DFT results

At the r²SCAN level, TaPt2B (P-3m1) shows a formation energy of -0.6 eV per atom.

At the r²SCAN+D4 level, GaSbPo2(0001) (No. 166) shows a surface energy σ of 0.4 J/m^2.